DFT results

monoclinic Pt₈PdB₅ (space group No. 12) by DFT-r2SCAN → volume 12.9 Å³/atom
rhombohedral Pd₃Hf (space group No. 166) by DFT-r2SCAN → average volume of hafnium atoms by Bader partitioning 12.5 Å^3, average volume of palladium atoms by Bader partitioning 16.9 Å^3
NaRhSi2O6 (space group C2/c) by DFT-r2SCAN → computed direct band gap 2.11 eV
orthorhombic CuCaBa₃Si₆O₁₇ (space group No. 40) by r2SCAN+U → convex hull distance ΔE_hull 8 meV/atom, ρ 3.86 g/cc
Nb3CSb (space group Cmcm) by DFT-r2SCAN → stiffness coefficient c11 247 GPa, stiffness coefficient c12 115 GPa, stiffness coefficient c13 134 GPa, stiffness coefficient c22 192 GPa, stiffness coefficient c23 164 GPa, stiffness coefficient c33 356 GPa
monoclinic Sn₄AsSe₇ (space group No. 8) by r2SCAN+rVV10 → worst-axis resistivity scaling figure of merit ρ0 × λ 133 ×10⁻¹⁶ Ω m²
tetragonal Zn₄Pd₂Ir (space group No. 139) by DFT-r2SCAN → optical absorption per unit volume of a small spherical particle in water between 400 and 700 nm 19 μm²/μm³, optical absorption per unit volume of a small spherical particle in water between 700 and 1350 nm 6.5 μm²/μm³
orthorhombic SnScCuTeSe₂ (space group No. 63) by DFT-r2SCAN → average volume of copper atoms by Bader partitioning 13.8 Å^3, average volume of scandium atoms by Bader partitioning 11.3 Å^3, average volume of tin atoms by Bader partitioning 23.9 Å^3, average volume of tellurium atoms by Bader partitioning 34.7 Å^3, average volume of selenium atoms by Bader partitioning 30.4 Å^3